First-principles data

| Formula | Space group | System | Method | Heat of solution of Nb on Co's site [eV] | Heat of solution of Nb on Co's site at saturation [eV] | Change of volume by one atom of Nb on Co's site [Å³] |
|---|---|---|---|---|---|---|
| hcp Co | P63/mmc | dilute Nb solute | DFT-r2SCAN | 0.77 | 1.03 | 6.6 |